formula & space group & case & theory & remark & result \\
\hline
SrMg11Ni & P-1 & - & HSE & - & density of states within about 0.4 eV of the Fermi energy 0.428 states/eV per atom \\
Zr10Mo10B2C13 & P1 & far configuration & GGA-PBEsol & - & density of states within about 0.4 eV of the Fermi energy 0.445 states/eV per atom \\
Sc4PtIn3 & P4/mmm & neutral missing scandium atom (12-fold site), periodic cell with 32 atoms & r²SCAN & - & density of states within about 0.4 eV of the Fermi energy 0.719 states/eV per atom \\
Zr2IrCo & R-3m & - & GGA-PBEsol & - & density of states within about 0.4 eV of the Fermi energy 0.761 states/eV per atom; maximum local spin moment 1.121 μ_B \\
TiW & R3 & neutral oxygen in an interstitial position, periodic cell with 32 atoms & MS-B86bl & doubtful: the average over energy may be far from the value at the Fermi level itself, and can even change the other way & density of states within about 0.4 eV of the Fermi energy 0.985 states/eV per atom \\
ordered Sn0.25Si0.75 & P3m1 & neutral missing silicon atom (site 5 of 9), periodic cell with 48 atoms & HSE & - & density of states within about 0.4 eV of the Fermi energy 0.104 states/eV per atom \\
Sc2AgSi2 & P4/mbm & - & r2SCAN+SOC & - & density of states within about 0.4 eV of the Fermi energy 0.454 states/eV per atom \\
TiMo2Se6 & P3m1 & As substituting for Se (site 6 of 6), 1 in 24 & mBEEF & - & density of states within about 0.4 eV of the Fermi energy 0.291 states/eV per atom \\
CoCuAl2 & Fm-3m & - & GGA-PBEsol & - & density of states within about 0.4 eV of the Fermi energy 0.522 states/eV per atom \\
Zr2RhPt3Si4 & P-4m2 & neutral missing silicon atom (site 1 of 3), periodic cell with 40 atoms & MS-B86bl & - & density of states within about 0.4 eV of the Fermi energy 0.332 states/eV per atom \\
La3HfBi5 & P6_3/mcm & tantalum-on-hafnium substitution, 1-in-4 replacement & HSE & - & density of states within about 0.4 eV of the Fermi energy 0.235 states/eV per atom \\
Ca2PtPd3Ga4 & C222 & - & HSE & - & density of states within about 0.4 eV of the Fermi energy 0.369 states/eV per atom \\
TiTaPtAl3 & Amm2 & Au substituting for Pt, 1 in 6 & GGA-PBEsol & - & density of states within about 0.4 eV of the Fermi energy 0.461 states/eV per atom \\
B2 MnPd & - & silver-on-manganese substitution, x_Ag = 12.5% & v2-sregTM & not the ground state & density of states within about 0.4 eV of the Fermi energy 0.470 states/eV per atom; degree of spin polarisation around EF -35.24 %; total magnetization of the cell 31.27 μ_B; maximum local spin moment 4.020 μ_B \\
Co2GaGe & Fm-3m & neutral Ge vacancy, 32-atom cell & BEEF-vdW & - & density of states within about 0.4 eV of the Fermi energy 0.579 states/eV per atom; degree of spin polarisation around EF 22.79 %; maximum local spin moment 0.516 μ_B \\
Mg2TiSn & P4/mmm & - & optB88-vdW & - & density of states within about 0.4 eV of the Fermi energy 0.666 states/eV per atom \\
Y6C3Se2 & C2/m & - & GGA-PBEsol & - & density of states within about 0.4 eV of the Fermi energy 0.402 states/eV per atom \\
Li3SrTa4O12 & Im-3 & zinc-on-lithium substitution, 1-in-6 replacement & WC & - & density of states within about 0.4 eV of the Fermi energy 0.173 states/eV per atom \\
DyAl3C3 & P6_3/mmc & - & HISS & doubtful: the run may have ended in a false, metastable or unconverged electronic or spin state & density of states within about 0.4 eV of the Fermi energy 0.308 states/eV per atom; degree of spin polarisation around EF -98.84 %; maximum local spin moment 4.922 μ_B \\
CaMgAl & P-62m & cadmium-on-aluminum substitution (next to 6 Ca and 3 Mg), 1-in-9 replacement & GGA-PBEsol & - & density of states within about 0.4 eV of the Fermi energy 0.641 states/eV per atom \\
Zr4C3O & Cmmm & - & LDA & - & density of states within about 0.4 eV of the Fermi energy 0.261 states/eV per atom \\
SrPd3Si & C2/m & - & HSE & - & density of states within about 0.4 eV of the Fermi energy 0.303 states/eV per atom \\
La5Ru2Sn & Fmmm & neutral oxygen in an interstitial position, periodic cell with 32 atoms & r²SCAN & - & density of states within about 0.4 eV of the Fermi energy 0.749 states/eV per atom \\
Hf6CoP2 & P31m & - & GGA-PBEsol & - & density of states within about 0.4 eV of the Fermi energy 0.698 states/eV per atom \\